| Compound | Symmetry | Case | Functional | Remark | Result |
|---|---|---|---|---|---|
| acetylacetone (enol) adsorbed on Si0.5Ge0.5(100)-(2×1), with one H on each dimer atom | - | coverage 0.82 per nm², reacted: C5H9O2 (with H from the surface, on Si), 1 O-H bond opened and 1 O-H bond formed | rev-vdW-DF2//r²SCAN+rVV10 | not checked against measurements; one random arrangement of the alloy; other products may be lower | energy of reactive adsorption from the gas phase, negative for exothermic adsorption -1.06 eV |
| a-WO$_3$ with 4.1 OH/nm² (W native oxide model) | - | reaction [C4H9S]* + MoCl5 → Cl* + [C4H9S]MoCl4 at a full inhibitor layer of butanethiol (bound by BuSH + OH* → C4H9S* + H2O; 4.1 per nm²), surface cell area 1.46 nm², p = 10 Pa | transition-state theory on optB88-vdW//r²SCAN+rVV10 | not checked against measurements; a structure isn't fully relaxed; one patch of a glass that a learned potential made; other bonds change too; with estimated vibrations | −k$_B$ d ln k$_{des}$/d(1/T) of the gaseous product at 400 °C 1.17 eV; decadic logarithm of the rate constant for release of the gaseous product from the surface in s⁻¹ at 400 °C 10.3 |
| 3-layer stack of WSi2N4 in AbBcBbA BcCaCcB CaAbAaC stacking | - | bottom-up stacking notation, uppercase anions | rev-vdW-DF2 | not checked against measurements | van der Waals gap between the facing atomic planes of layers 1 and 2 from the bottom 2.997 Å; van der Waals gap between the facing atomic planes of layers 2 and 3 from the bottom 2.997 Å |
| gas-phase ion-pair formation e⁻ + SiMe2(SiH3) → SiMe(SiH3)⁺ + CH3⁻ + e⁻ | - | - | ωB97M-V//ωB97X-D3(BJ) | not checked against measurements | thermodynamic threshold (T = 0 K) 10.36 eV |
| amorphous 1:2:1 indium-gallium-zinc oxide | - | O atom (bonded to 1 In, 2 Ga and 1 Zn at 1.85 to 2.44 Å), melt-quench model no. 2, without defects | r2SCAN meta-GGA | such values missed their lab check; a learned potential made the glass | C_Q(¹⁷O) -3.30 MHz; electric-field-gradient (EFG) asymmetry η 0.65 |
| free-standing Hf$_{0.5}$Zr$_{0.5}$O$_2$ slab (parent phase: polar orthorhombic Pca21, orientation: (111), cation layers: 4) | - | polar axis along c, alternating Hf and Zr planes, clean surfaces | HSE06 on r²SCAN+rVV10 geometries | not checked against measurements; the k-mesh can miss a band edge | bulk-based EA of the positively polarized surface 1.52 eV; bulk-referenced electron affinity (negative polarization face) 3.14 eV |
| tetragonal Al$_3$Ti (titanium trialuminide) | I4/mmm | 0.2 at% Ti above stoichiometry, D0_22 (tI8) polymorph | RPBE + transition-state theory with r²SCAN vibrations | the same calculation in r2SCAN missed its lab check on diffusion in compounds; a lower path may exist | Arrhenius activation energy of the c-axis mass-transport diffusion coefficient of complete formula units (not a tracer coefficient) at 300 °C 3.23 eV; log10 D$_c$ of whole formula units (D$_c$ in cm²/s, net transport along c, not tracer) at 100 °C -45.3; log10 D$_c$ of whole formula units (D$_c$ in cm²/s, net transport along c, not tracer) at 300 °C -30.1; log10 D$_c$ of whole formula units (D$_c$ in cm²/s, net transport along c, not tracer) at 400 °C -25.9 |
| CHCHCH* dissociation to CHCHC* + H* on the HfN(100) surface exposing both Hf and N | - | - | rev-vdW-DF2 | the program warned about an electronic state; a much lower path may exist | breaking C-H bond distance at the TS 1.64 Å; transition-state imaginary-mode wavenumber with immobile slab atoms, sign dropped 896 1/cm; Bader charge on the adsorbate in the transition state (net) -1.27 e; E$_{ZPE}$(TS) − E$_{ZPE}$(IS) -0.13 eV |
| gaseous TaF5(NCMe) | - | name: (acetonitrile)pentafluorotantalum | ωB97M-V//ωB97X-D3(BJ) | - | energy change on relaxation and rearrangement of the cation after vertical ionization -1.59 eV |
| gaseous LaFCl2 | - | name: dichlorofluorolanthanum | ωB97X-D3(BJ) | - | La–F separation 2.130 Å; distance from central La to ligand Cl 2.608 Å; Cl–La–Cl angle 121 degrees; minimum Cl-La-F angle 117 degrees; widest Cl–La–F angle 118 degrees |
| aqueous [Ce(HO2)3(H2O)4]⁺ | - | roughly bicapped square antiprismatic, singlet, ligand bound by 3 O and 3 OH, protonated at coordinated O ×3; ligand, in any protonation state: peroxide | ωB97M-V/SMD//B3LYP-D4 with no outer waters | - | lowest Wiberg bond order from Ce to the ligand's O 0.84; highest Wiberg bond order from Ce to the ligand's O 0.85; lowest Wiberg bond order from Ce to the ligand's OH 0.29; highest Wiberg bond order from Ce to the ligand's OH 0.30; lowest Ce–OH2 Wiberg bond index 0.29; maximum Ce–OH₂ Wiberg bond index 0.32 |
| HfO$_2$, polar orthorhombic phase (Pca21) | - | (011) film at 0% in-plane biaxial strain, single-domain switching, cross-plane oxygen motion through Pbcm | r2SCAN meta-GGA | the same calculation in r2SCAN+rVV10 missed its lab check; real films switch at far lower fields | intrinsic coercive field for forward switching, from the steepest slope of the energy path 18.5 MV/cm; E$_c$ (intrinsic, max. path slope, backward) 18.5 MV/cm |
| charge-compensated Mg-doped HfO$_2$, space group Pbcn (No. 60), 3.12% cation-site doping, 1.56% of O sites vacant | - | film constrained in plane to the (001) net of the polar phase, biaxially strained by -3%, own lowest-energy orientation, alloy modeled by one Hf$_{31}$MgO$_{63}$ SQS | r²SCAN+rVV10 | - | volume per cation site 35.65 Å³; in-plane film stress, averaged over the two in-plane directions (tensile > 0) -6.5 GPa |
| hydroxylated ($\bar{1}$11) surface of monoclinic ZrO$_2$, with 4.5 bridging OH groups per nm² | - | reaction Zr(NMe2)4 → Zr(NMe2)3* + NMe2* (Zr(NMe2)4 = tetrakis(dimethylamido)zirconium) at a full inhibitor layer of bis(dimethylamino)dimethylsilane (bound by SiMe2(NMe2)2 + H* → SiC4H12N* + C2H7N; 2.3 per nm²), surface cell area 1.33 nm², p = 10 Pa | transition-state theory on ωB97M-V//r²SCAN+rVV10 | not checked against measurements; from a constrained structure, not a true saddle; the reference layer relaxed to a lower form; with estimated vibrations | log10 k$_{fwd}$ (k$_{fwd}$ in s⁻¹, adsorbed reactant) at 250 °C -43.7 |
| the gas-phase dissociative ionization e⁻ + N2H → NH + N⁺ + 2 e⁻ | - | parent molecule: diazenyl radical | r²SCAN-D4//ωB97X-D3(BJ) | not checked against measurements; the neutral has a lower form | thermodynamic threshold (T = 0 K) 20.70 eV |
| alpha-aluminum(III) oxide | - | oxygen-vacancy-assisted migration of oxygen-site sulfur, path: the lowest for long-range travel, charge +2 | r2SCAN meta-GGA | a rival form or path lies close; not checked against measurements | lowest principal component of the activation elastic dipole tensor, transition state minus the orientation average of the ground state (positive if the crystal expands) -5.3 eV; intermediate principal component of the activation elastic dipole, saddle point minus orientation-averaged ground state (positive if it expands the crystal) 11.5 eV; highest principal value of the activation elastic dipole tensor (saddle point minus orientation-averaged ground state, positive for expansion) 14.3 eV |